First-principles data

α-cristobalite SiO2(101) with 4.9 single silanols per nm², reaction O-HfI3* + H2O → O-HfI2(OH)* + HI (co-reactant's ligand exchange; following O-H* + HfI4 → O-HfI3* + HI; the grafted Hf is bonded to one O and one OH of the surface), 1.63 nm² cell by rev-vdW-DF2//r2SCAN+rVV10 (remark: not checked against measurements) => adsorption energy before reaction (negative if bound) -1.04 eV, reaction energy from separated reactants to separated products 0.03 eV, energy of the adsorbed products relative to the separated reactants, before desorption -0.31 eV, product desorption energy 0.34 eV
Cl-covered Si(110), reaction PH3(g) + Cl* → PH2* + HCl(g) (exchange with a surface group; the two bonds swap partners) at a surface Si atom, 1.25 nm² cell by r2SCAN+rVV10 (remark: not checked against measurements; includes the strain of a crowded layer) => adsorption energy before reaction (negative if bound) -0.17 eV, reaction energy from separated reactants to separated products 0.52 eV, energy of the adsorbed products relative to the separated reactants, before desorption 0.31 eV, product desorption energy 0.21 eV